First-principles data

Formula  Symmetry  Case  Theory  Remark  Result
NbB₄  Immm  -  WC  -  electronic density of states near the Fermi level (within about 0.2 eV) 0.298 states/eV per atom
Cr2Te2ClI  Pmm2  -  r2SCAN+rVV10  -  electronic density of states near the Fermi level (within about 0.2 eV) 0.214 states/eV per atom; spin polarization near the Fermi level 68.94 %; maximum site-projected spin moment 3.342 Bohr magnetons
Ta₄Ir₃  P6/mmm  lattice parameters set to Ta₄Co₃ values  PBEsol  -  electronic density of states near the Fermi level (within about 0.2 eV) 0.675 states/eV per atom
Pt₃Ag  Pmm2  -  WC  -  electronic density of states near the Fermi level (within about 0.2 eV) 1.236 states/eV per atom; mean Fermi velocity ⟨v_F⟩ 3.018 10⁵ m/s
MgMnCuPt  F-43m  -  r2SCAN  not the ground state  electronic density of states near the Fermi level (within about 0.2 eV) 0.406 states/eV per atom; mean Fermi velocity ⟨v_F⟩ 7.990 10⁵ m/s; spin polarization near the Fermi level -24.62 %; modulus of rigidity (Hill average) 36.33 GPa; Young's modulus (Voigt–Reuss–Hill average) 98.95 GPa; elastic tensor component C11 131.2 GPa
Mo₄W₅  C2/m  -  SOGGA11  -  electronic density of states near the Fermi level (within about 0.2 eV) 0.542 states/eV per atom
In4AlNSb4  R3m  -  PBEsol  -  electronic density of states near the Fermi level (within about 0.2 eV) 0.168 states/eV per atom
Ag₃Pd₃InSb  Imm2  +1.2% equibiaxial strain in (010)  HSE06  -  electronic density of states near the Fermi level (within about 0.2 eV) 0.290 states/eV per atom; ΔE vs. the undeformed cell 2.398 meV/atom; average in-plane normal stress (+ tensile, − compressive) 1.823 GPa
CdAg3  Pm-3m  -  HSE06  -  electronic density of states near the Fermi level (within about 0.2 eV) 0.219 states/eV per atom; mean Fermi velocity ⟨v_F⟩ 16.23 10⁵ m/s
Ir₂GeB₂  I4/mmm  -  PBEsol  -  electronic density of states near the Fermi level (within about 0.2 eV) 0.352 states/eV per atom
YCo₂NiGa₄  R3̄m  uniaxially strained by -1.5% along [0001]  PBEsol  -  electronic density of states near the Fermi level (within about 0.2 eV) 0.581 states/eV per atom; ΔE vs. the undeformed cell 1.483 meV/atom; tension-positive uniaxial stress -2.182 GPa
La₄TaAs₂Te  P2/m  -  r2SCAN  -  electronic density of states near the Fermi level (within about 0.2 eV) 0.900 states/eV per atom; modulus of rigidity (Hill average) 27.16 GPa; Young's modulus (Voigt–Reuss–Hill average) 70.74 GPa; ν_H 0.302; longitudinal sound velocity v_l (polycrystalline) 3.744 km s⁻¹; speed of sound (shear waves, polycrystal) 1.993 km s⁻¹